Calculated properties

crystal	method	ΔE vs. initial structure [eV]
Si: the Si(001) surface with 2 Br and 1 H added, and 2 Si removed, structure b3232c	PBEsol	-0.03